Simulation summary

Crystal & Symmetry & Case & Functional & E$_{vac}$ − E$_{VBM}$ [eV] \\
\hline
RuSbAs (010) & P2$_1$/c, no. 14 & film 16.1 angstroms in thickness & DFT (PBEsol) & 4.86 \\